Calculated properties

Cu2Y3La in P4/mmm
functional: r2SCAN
average volume per atom: 25.6 Å³ per atom

TaAuF6 in R-3
functional: r2SCAN shifted to the HSE06 gap
ordinary index no at 589 nm (E ⊥ c): 1.61
refractive index for 589 nm light polarised parallel to the c-axis: 1.66

MnNi6Zn2 in Fmmm
functional: r2SCAN
Bader volume averaged over Mn sites: 10.5 Å^3
Bader volume averaged over Ni sites: 11.5 Å^3
Bader volume averaged over Zn sites: 11.2 Å^3

NbCs2Cl6 in Fm-3m
functional: r2SCAN+rVV10
formation enthalpy: -2.06 eV/atom
expt.: formation enthalpy = -1663 kJ/mol, or -1.915 eV/atom